| compound | case | method | remark | result |
|---|---|---|---|---|
| borosilicate glass with an atomic ratio B:Si = 4:15 (modeled as Si30B8O72) | reaction B-O + NH3 → B-NH2 + H-O of one molecule with one B-O bond, at one 1.36 Å bond picked as typical, with the attacked B bonded to 3 O, and the leaving O to 1 B and 1 Si at an angle of 143° to the bond | transition-state theory on r2SCAN+rVV10 | not checked against measurements; the glass is a bond-switching model; no tunnelling or back reaction | log10 of the prefactor in s⁻¹ (including the zero-point term, 900 °C) 13.6 |
| hydrogenated amorphous SiCN with 39 atomic percent hydrogen (simulated as Si36N22C28H54) | reaction Si-N + H2S → Si-SH + H-N of one molecule with one Si-N bond, at one 1.77 Å bond picked for a low transition state, with the attacked Si bonded to 2 N and 2 C, and the leaving N to 1 H and 2 Si at angles of 116° and 118° to the bond | transition-state theory on r2SCAN+rVV10 | not checked against measurements; the glass is a bond-switching model; the highest of 2 saddles; the attacked bond doesn't fully break; a higher saddle may lie on the way; no tunnelling or back reaction | log10 of the prefactor in s⁻¹ (including the zero-point term, 900 °C) 11.4 |
| amorphous SiOCN with 11% H (modelled as Si40O40N18C10H14) | reaction Si-O + HF → Si-F + H-O of one molecule with one Si-O bond, at one 1.63 Å bond picked for a low transition state, with the attacked Si bonded to 4 O, and the leaving O to 2 Si at an angle of 144° to the bond | transition-state theory on r2SCAN+rVV10 | not checked against measurements; the glass is a bond-switching model; no tunnelling or back reaction | log10 of the prefactor in s⁻¹ (including the zero-point term, 25 °C) 13.1; log10 of the rate constant in s⁻¹ (once the molecule is beside the bond, 400 °C) 6.4; log10 of the rate per bond in s⁻¹ (in equilibrium with the gas at 1 bar, 400 °C) 4.1; log10 of the prefactor in s⁻¹ (including the zero-point term, 400 °C) 12.3; log10 of the rate constant in s⁻¹ (once the molecule is beside the bond, 900 °C) 8.7; log10 of the rate per bond in s⁻¹ (in equilibrium with the gas at 1 bar, 900 °C) 4.7 |
| hydrogenated amorphous carbon (a-C:H) with 36% H (modelled as C96H54) | reaction C=C + H2O → C(OH)-CH of one molecule with one C=C bond, at one 1.35 Å bond picked for a low transition state, with the attacked C bonded to 3 C, and the double bond's other C to 3 C at angles of 109° and 115° to the bond | transition-state theory on r2SCAN+rVV10 | not checked against measurements; the glass is a bond-switching model; no tunnelling or back reaction | log10 of the prefactor in s⁻¹ (including the zero-point term, 900 °C) 13.1 |